Calculated properties

Within r²SCAN, monoclinic CoGe is found to have a smallest separation between any cobalt atom and another atom of 2.346 angstrom. ErZrCo2 (Fm-3m) was studied in PBEsol (remark: doubtful), where its smallest separation between any cobalt atom and another atom equals 2.761 angstrom.